First-principles data

Task: estimate the DFT-PBEsol result for Ni$_{2}$InSn$_{3}$ [Pn$\bar{3}$m] (remark: doubtful).
Answer: ΔE$_{mix}$ vs. Fm$\bar{3}$m NiSn$_{2}$ and Fm$\bar{3}$m NiIn$_{2}$ -26.54 meV atom⁻¹